First-principles data

Calculations on Fe at the Al position (FeAl) in aluminum nitride (AlN) (charge -1, spin 2, about Cs symmetry, nucleus: Al with 4 N at 1.84 to 1.91 Å, 3.1 Å from the atom with the most spin, mean of 2 alike) with hybrid DFT (HSE06) (remark: the isotropic part lacks core polarization) yield an isotropic hyperfine parameter a for ²⁷Al of 3.08 MHz and a ²⁷Al dipolar hyperfine coupling b (A_∥ = a_iso + 2b) of 0.64 MHz. Calculations on the Hf-vacancy pair (HfAl–VAl) in alpha-Al₂O₃ (R3̄c) (charge 0, spin 1, about C1 symmetry, nucleus: Al with 6 O at 1.83 to 1.96 Å, 1.88 Å from the atom with the most spin) with hybrid DFT (HSE06) (remark: the isotropic part lacks core polarization) yield an isotropic hyperfine parameter a for ²⁷Al of -9.77 MHz and a ²⁷Al dipolar hyperfine coupling b (A_∥ = a_iso + 2b) of 0.69 MHz.